First-principles data

optB88-vdW predicts that the (001) face of eta-AuSn4 (space group Ccce, orthorhombic) (t_film = 9.8 Å) has a workfunction of 4.4 eV.
HISS+SOC predicts that the (010) face of La2AlSi (space group Pmc2_1, orthorhombic) (t_film = 12.1 Å) has a workfunction of 3.4 eV.
rSCAN gives Si substituting for As (6-fold site) in a sheet of As2Se3 (25% Si) (remark: doubtful) a workfunction of 4.4 eV.
TM gives the (10-11) face of Co2PdNi2 (space group R-3m, rhombohedral) (t_film = 4.4 Å) a workfunction of 4.7 eV.
DFT-r2SCAN gives the (11-20) face of NbAuAl (space group P6_3/mmc, hexagonal) (t_film = 6.6 Å) a workfunction of 4.7 eV.
r²SCAN+rVV10 predicts that the (100) face of TaCo4Ga3 (space group I4/mmm, tetragonal) (t_film = 6.1 Å) has a workfunction of 4.7 eV.
MS-B86bl predicts that the (101) face of Ti5Sb3 (space group I4/mcm, tetragonal) (t_film = 9.6 Å) has a workfunction of 3.9 eV.
DFT-PBEsol predicts that the (100) face of YbMn2Ge2 (space group I4/mmm, tetragonal) (t_film = 5.8 Å) has a workfunction of 3.9 eV.
DFT-PBEsol predicts that V substituting for Ti in a sheet of HfTiSSe3 (1 in 6) has a workfunction of 5.5 eV.
DFT-r2SCAN predicts that the (10-10) face of RhNiP (space group P-62m, hexagonal) (t_film = 5.1 Å) has a workfunction of 4.9 eV.
DFT-PBEsol predicts that the (100) surface of Hf2Ga5 (space group P4/mbm) (9.3 Å film) has a workfunction of 4.0 eV.
HSE06+D3(BJ) predicts that a two-dimensional structure of TaSnS4 (space group P2_1/m, monoclinic) (2L) has a workfunction of 5.7 eV.
DFT-HSE06 gives a (001)-cut slab of Ca4Sn2N (about 7 Å thick, orientation given in the ordered crystal's axes, with strontium in place of the outermost calcium) a workfunction of 2.8 eV.
DFT-PBEsol gives the (311) surface of NbRh3 (space group Pm-3m) (7.0 Å film) a workfunction of 4.4 eV.
r²SCAN+D3(BJ)-ATM+SOC predicts that the (110) face of HfZr2Cu (space group P4/mmm, tetragonal) (t_film = 6.7 Å) has a workfunction of 3.8 eV.
DFT (LDA) gives the (10-10) surface of Mn2Ge (space group P63/mmc) (10.7 Å film) a workfunction of 4.0 eV.
Experimentally, SiC (phase not stated) has a work function of 3.5 eV (effective Richardson value, thermionic emission). vdW-DF3-opt2 gives the (010) face of SiC (space group Amm2, orthorhombic) (t_film = 9.4 Å) a workfunction of 4.7 eV.
optB88-vdW gives the (10-10) face of Y3RhIn2Al3 (space group P-62m, hexagonal) (t_film = 6.2 Å) a workfunction of 3.6 eV.
DFT-r2SCAN predicts that the (11-20) face of V3Ru4Zn (space group R-3m, rhombohedral) (t_film = 6.3 Å) has a workfunction of 4.8 eV.
N12 gives the (100) face of La2Sc2Ge2N (space group I4/mmm, tetragonal) (t_film = 10.9 Å) a workfunction of 2.7 eV.
DFT-r2SCAN predicts that the (110) face of Y2RuCo (space group Fm-3m, cubic) (t_film = 9.4 Å) (remark: doubtful) has a workfunction of 3.4 eV.
DFT-r2SCAN gives the (110) face of Sc3Zr (space group P4/mmm, tetragonal) (t_film = 11.3 Å) a workfunction of 3.0 eV.
HSEsol predicts that the (010) face of Ti3Ru (space group Immm, orthorhombic) (t_film = 8.9 Å) has a workfunction of 4.7 eV.
DFT-PBEsol predicts that the (110) face of TaRuO4 (space group I4_1md, tetragonal) (t_film = 9.6 Å) (remark: doubtful) has a workfunction of 6.2 eV.
DFT-PBEsol predicts that the (100) face of HfNbTi2O8 (space group Cmmm, orthorhombic) (t_film = 9.9 Å) has a workfunction of 4.4 eV.
DFT-PBEsol gives the (100) surface of BaTiPt (space group P4/nmm) (11.3 Å film) a workfunction of 2.8 eV.
DFT-r2SCAN predicts that the (10-10) face of Sc3Zn4Si2 (space group P-62m, hexagonal) (t_film = 22.2 Å) has a workfunction of 3.4 eV.
DFT-PBEsol predicts that a (100)-cut slab of FePtNi (≈8-Å-thick layer, indices in the ordered crystal's lattice basis) has a workfunction of 5.1 eV.
DFT-PBEsol predicts that the (100) face of LaGa3 (space group C2/m, monoclinic) (t_film = 10.9 Å) has a workfunction of 3.8 eV.
DFT-PBEsol predicts that the (110) face of Mg2AuAg (space group Fm-3m, cubic) (t_film = 4.6 Å) has a workfunction of 3.8 eV.
DFT-PBEsol gives a (110) film of Ta4WRu (about 9 Å thick, with Os for the outermost Ru) a workfunction of 4.7 eV.
DFT-HSE06 gives the (110) face of NbV5W4 (space group P4/mmm, tetragonal) (t_film = 8.6 Å) a workfunction of 4.9 eV.